compound & symmetry & theory & theoretical E$_{gap}$ [eV] \\
\hline
monoclinic IrNi$_4$Co$_3$ & C2/m & HSE06 hybrid DFT & 0.00 \\